At the DFT (PBE) level, an ultrathin sheet of ordered W₀.₅Mo₀.₅Te₂ (under an in-plane biaxial strain of +1.2%) shows a mean electron effective mass of 0.39 m_e.

According to HSE06@PBE, a sheet of MoO3 has a computed smallest direct gap of 4.162 eV.

At the MACE-MPA-0 (machine-learned potential) level, B20 CoSi (P2₁3) (under uniaxial strain of +2% in the [001] direction) shows an energy relative to the unstrained cell of 4.034 meV/atom and a uniaxial stress, positive in tension of 5.855 GPa.

At the DFT (PBE) level, monoclinic copper lead oxide (Cu₂PbO₂) (C2/c) shows a shortest distance from Cu to its first shell of neighbours of 1.874 Å and a longest distance from Cu to its first shell of neighbours of 1.879 Å.